Calculated properties

According to HSE, SnTl4I6 in Pbam has a computed E_g^dir of 2.76 eV and a computed energy gap including spin-orbit interaction of 2.14 eV.

According to r²SCAN, OsW2Ti8 in C2/m has a ρ_calc of 8.76 g/cm³, a decomposition energy (negative if stable) of 38 meV atom⁻¹, a cohesive energy of 5.74 eV atom⁻¹ and a N(E_F) of 1.04 per eV per atom.

At the r²SCAN level, a (211)-oriented surface of Zr2Ge in I4/mcm shows an E_vac − E_F of 4.03 eV.

At the r²SCAN level, a (001)-oriented surface of TaSiAs in P4/nmm (remark: on (001), C next to Ta, O to As and Ta) shows a DFT-r2SCAN energy of side-by-side CO2 dissociation products of 1.64 eV.

At the r²SCAN level, a (131)-oriented surface of SnAl2Ti5 in Fmmm shows a surface energy σ of 1.81 J/m².

According to r²SCAN, Sn7RhBa24O40 in I-4 has a ρ_calc of 5.90 g/cm³, a decomposition energy (negative if stable) of 99 meV atom⁻¹ and a cohesive energy of 5.15 eV atom⁻¹.

According to r²SCAN, a (22-1)-oriented surface of In15Cd8AgBr32 in Cm has a surface energy σ of 0.12 J/m².

According to the study of a defect (r2SCAN, against HSE06's band edges), the point defect Sb_Ti in Ti2CaO5 in Pmmn has a ΔH_f of the defect at E_F = E_VBM + E_g/2 in its most favorable growth limit of 0.26 eV and a defect formation energy E_f (most stable site, E_F at mid-gap, growth conditions favoring the defect) of 0.26 eV.

At the r²SCAN level, Zr4RhCa4Ge7O28 in P1 (remark: the magnetic order is undecided) shows a total magnetic moment per atom of 0.02 μB/atom.

At the r2SCAN+U level, Mo7ZrCr8F48 in R-3 shows a G of 29 GPa and an E of 65 GPa.

According to HSE, Sn3TiNd4O14 in R-3m (remark: 4f levels left out) has a computed VBM–CBM gap of 4.48 eV.

At the r2SCAN+rVV10 level, Pd4Se in P-421c shows a ρ_calc of 10.76 g/cm³, a decomposition energy (negative if stable) of -11 meV atom⁻¹, a cohesive energy of 4.28 eV atom⁻¹ and a N(E_F) of 0.44 per eV per atom. As measured, it has a density of 10.74 g/cm³ (pycnometry).